Computed values

We ran GFN1-xTB (tight binding) on TiO2 (anatase) and found that its energy relative to the P3121 structure is -50.66 meV/atom.